Computed values

According to PBE0-D3(BJ)/SMD//B3LYP-D4 with 12 explicit outer waters, the aqueous half-reaction [Au(OH)2(H2O)2]⁺ + 2 e⁻ ⇌ [Au(OH)2]⁻ + 2 H2O (remark: the method's mean absolute error on like measurements is 0.19 V) has a standard reduction potential vs SHE of 0.97 V.
At the r2SCAN ΔSCF on r2SCAN+rVV10 geometries level, a C atom (in C6H18HfN3; bonded to 3 H and N; one of 6 alike) of the adsorbed product of the step Hf(NMe2)4 → Hf(NMe2)3* + NMe2* on 0.25 ML O(hcp)/Ru(0001)-(2×2) (surface coverage 0.99 nm⁻²) (remark: not checked against measurements; the product may have lower forms) shows a core-level C 1s binding-energy shift (relative to C bonded to 3 H and N in gaseous Hf(NMe2)4, after adding the adsorbate-free surface's work function) of -0.57 eV, an initial-state part of the C 1s shift (relative to C bonded to 3 H and N in gaseous Hf(NMe2)4, after adding the adsorbate-free surface's work function) of 1.33 eV and a final-state (screening) part of the C 1s shift (relative to C bonded to 3 H and N in gaseous Hf(NMe2)4, after adding the adsorbate-free surface's work function) of -1.90 eV.